Calculated properties

| Compound | Space group | Case | Theory | Remark | Result | experiment |
|---|---|---|---|---|---|---|
| Ca2LaMn3O7 | Pmmm, No. 47 | - | PBE+U | - | volume per atom 13.9 Å³/atom | - |
| ZrTiN2 | P4/mmm, No. 123 | - | DFT-PBE | - | formation energy per atom -1.68 eV/atom | - |
| ReAsF | P-6m2, No. 187 | - | PBE+D3(BJ) | - | cell parameter a 2.826 Å; length of lattice vector c 12.72 Å; mass per unit volume 10.57 g/cc; mean nearest-neighbour distance 2.482 Å; minimum distance from F to its nearest neighbors 2.377 Å; d_max from F to its first coordination shell 2.377 Å | - |
| Y6MoO12 | R-3, No. 148 | - | DFT (r2SCAN) | - | direction-averaged hole mass mh (harmonic mean) 2.292 m_e | - |
| B4 MgO | - | constrained to the ZnO lattice | MS2 | - | theoretical E_gap 3.96 eV | unstrained MgO (phase not stated): band gap = 7.8 eV (bulk value, approximate) |
| MoNiSiGe | Pmm2, No. 25 | - | DFT-PBE | - | formation energy per atom -0.15 eV/atom | - |
| GeSSe | - | sheet | DFT-PBE | doubtful: the smearing may have much effect on the result | mean in-plane stiffness (2D Young's modulus) 59.56 N/m | - |
| CuGaCd | Pmmm | -2.25% biaxial strain in the (001) plane | DFT-PBEsol | doubtful | strain perpendicular to the (001) plane 1.444 % | - |